LAK on r²SCAN geometries run on amorphous indium-gallium oxide (2:1 In:Ga), In atom (bonded to 6 O; 3.81 Å from the defect) at an O vacancy holding one H (charge +1; as H on metal; the missing O was bonded to 2 In and 1 Ga; nearest metals Ga at 1.9 Å, In at 2.3 Å, In at 2.6 Å, In at 3.2 Å and In at 3.4 Å) (remark: such values missed their lab check, which had only other elements; a learned potential made the glass) finished: quadrupole coupling C_Q of ¹¹⁵In = 215 MHz